First-principles data

Within harmonic transition-state theory on RPBE//rev-vdW-DF2, the bond scission of adsorbed CH$_3$CNHCH$_2$ that gives CH$_3$CNHCH* and H* on rhodium (111) is found to have a log10 of the forward rate constant in s⁻¹ (200 °C) of 10.9, a log10 of the forward rate constant in s⁻¹ (300 °C) of 11.4, a log10 of the forward rate constant in s⁻¹ (400 °C) of 11.8 and a log10 of the backward rate constant in s⁻¹ (300 °C, per site at unit coverages) of 7.0.

the bond scission of adsorbed CCO that gives C2* and O* on platinum (111) was studied in harmonic transition-state theory on optB88-vdW//rev-vdW-DF2 (remark: the same calculation in rev-vdW-DF2 missed its lab check on barriers), where its log10 of the forward rate constant in s⁻¹ (200 °C) equals -29.0, its log10 of the forward rate constant in s⁻¹ (300 °C) equals -21.8, its log10 of the forward rate constant in s⁻¹ (400 °C) equals -16.8 and its log10 of the backward rate constant in s⁻¹ (300 °C, per site at unit coverages) equals 0.1.

Within harmonic transition-state theory on rev-vdW-DF2, the CH(a) + O(a) → OH(a) + C(a) step at the tungsten (110) surface (remark: this method missed its lab check on barriers) is found to have a log10 of the forward rate constant in s⁻¹ (200 °C, per site at unit coverages) of -10.0, a log10 of the forward rate constant in s⁻¹ (300 °C, per site at unit coverages) of -6.0, a log10 of the forward rate constant in s⁻¹ (400 °C, per site at unit coverages) of -3.1 and a log10 of the backward rate constant in s⁻¹ (300 °C, per site at unit coverages) of 6.5.

Within harmonic transition-state theory on r2SCAN+rVV10//rev-vdW-DF2, the bond scission of adsorbed COH that gives CO* and H* on ruthenium (0001) (remark: the same calculation in rev-vdW-DF2 missed its lab check on barriers) is found to have a log10 of the forward rate constant in s⁻¹ (200 °C) of 3.5, a log10 of the forward rate constant in s⁻¹ (300 °C) of 5.1, a log10 of the forward rate constant in s⁻¹ (400 °C) of 6.2 and a log10 of the backward rate constant in s⁻¹ (300 °C, per site at unit coverages) of -3.2.

the reaction CH2C(O)CHC(CH2)O* → CH2C(O)CHC(CH)O* + H* on Co(0001) was studied in harmonic transition-state theory on RPBE//rev-vdW-DF2, where its log10 of the forward rate constant in s⁻¹ (200 °C) equals 4.9, its log10 of the forward rate constant in s⁻¹ (300 °C) equals 6.4, its log10 of the forward rate constant in s⁻¹ (400 °C) equals 7.5 and its log10 of the backward rate constant in s⁻¹ (300 °C, per site at unit coverages) equals 8.4.

Within harmonic transition-state theory on rev-vdW-DF2, the reaction CH3C(CH)O* + O* → CH3C(C)O* + OH* on Cu(111) (remark: this method missed its lab check on barriers) is found to have a log10 of the forward rate constant in s⁻¹ (200 °C, per site at unit coverages) of 1.4, a log10 of the forward rate constant in s⁻¹ (300 °C, per site at unit coverages) of 3.4, a log10 of the forward rate constant in s⁻¹ (400 °C, per site at unit coverages) of 4.9 and a log10 of the backward rate constant in s⁻¹ (300 °C, per site at unit coverages) of 5.1.

SiCl$_3$F(a) → SiCl$_3$(a) + F(a) on NiSi(111)-Ni/Si was studied in harmonic transition-state theory on rev-vdW-DF2 (remark: this method missed its lab check on barriers; the path may rise further; only an estimate, as no saddle converged), where its log10 of the forward rate constant in s⁻¹ (200 °C) equals 1.6, its log10 of the forward rate constant in s⁻¹ (300 °C) equals 3.5, its log10 of the forward rate constant in s⁻¹ (400 °C) equals 4.8, its log10 of the backward rate constant in s⁻¹ (300 °C, per site at unit coverages) equals -7.4 and its log10 of the reaction probability per collision from the gas (300 °C) equals -9.6.

Within harmonic transition-state theory on rev-vdW-DF2, SiC* → C* + Si* on the Al-terminated (100) surface of RuAl (remark: this method missed its lab check on barriers) is found to have a log10 of the forward rate constant in s⁻¹ (200 °C) of 3.0, a log10 of the forward rate constant in s⁻¹ (300 °C) of 4.8, a log10 of the forward rate constant in s⁻¹ (400 °C) of 6.0 and a log10 of the backward rate constant in s⁻¹ (300 °C, per site at unit coverages) of 7.3.

the reaction Ir(acac)(CO)2* → Ir(CO)2* + acac* on Ir(111) precovered with 2.5 acac per nm² (1.61 nm² cell, acac: acetylacetonate) was studied in harmonic transition-state theory on r2SCAN+rVV10//rev-vdW-DF2 (remark: the same calculation in rev-vdW-DF2 missed its lab check on clean surfaces' barriers; DFT didn't follow the whole path; may be too fast, as any rise to the separated fragments isn't counted), where its log10 of the forward rate constant in s⁻¹ (200 °C) equals 1.3, its log10 of the forward rate constant in s⁻¹ (300 °C) equals 3.2, its log10 of the forward rate constant in s⁻¹ (400 °C) equals 4.6 and its log10 of the reaction probability per collision from the gas (300 °C, if the layer doesn't block it) equals 0.0.

the reaction Ir(Cp)* → Ir(cyclo[CCHCHCHCH])* + H* on Si-terminated IrSi(011) (axes b < a < c) was studied in harmonic transition-state theory on RPBE//rev-vdW-DF2, where its log10 of the forward rate constant in s⁻¹ (200 °C) equals -7.0, its log10 of the forward rate constant in s⁻¹ (300 °C) equals -3.6, its log10 of the forward rate constant in s⁻¹ (400 °C) equals -1.3 and its log10 of the backward rate constant in s⁻¹ (300 °C, per site at unit coverages) equals 4.8.

CH$_2$N* → CH$_2$* + N* on the Si/Ti-terminated C54-TiSi$_2$(131) surface (lattice parameters a < b < c) was studied in harmonic transition-state theory on rev-vdW-DF2 (remark: this method missed its lab check on barriers), where its log10 of the forward rate constant in s⁻¹ (200 °C) equals -1.2, its log10 of the forward rate constant in s⁻¹ (300 °C) equals 1.3, its log10 of the forward rate constant in s⁻¹ (400 °C) equals 3.0 and its log10 of the backward rate constant in s⁻¹ (300 °C, per site at unit coverages) equals -4.3.

Within harmonic transition-state theory on rev-vdW-DF2, the reaction SiC* → C* + Si* on Al-terminated γ-TiAl(110) (remark: this method missed its lab check on barriers) is found to have a log10 of the forward rate constant in s⁻¹ (200 °C) of 5.5, a log10 of the forward rate constant in s⁻¹ (300 °C) of 6.8, a log10 of the forward rate constant in s⁻¹ (400 °C) of 7.7 and a log10 of the backward rate constant in s⁻¹ (300 °C, per site at unit coverages) of 11.2.